Calculated properties

Formula, Space group, Functional, Result
tetragonal Ga4Au3La, P4/mmm, HSE06 with spin-orbit coupling, band gap by HSE06 with spin-orbit coupling 0.00 eV; inversion energy by HSE06 (negative if inverted) -1.52 eV
tetragonal HfTe4, P4/mcc, HSE06 with spin-orbit coupling, band gap by HSE06 with spin-orbit coupling 0.00 eV; topological band gap by HSE06 0.00 eV
NiAs-type titanium monoantimonide, -, HSE06 with spin-orbit coupling, band gap by HSE06 with spin-orbit coupling 0.00 eV
orthorhombic CdHg2Te2S, Cmc2_1, HSE06 with spin-orbit coupling, band gap by HSE06 with spin-orbit coupling 0.46 eV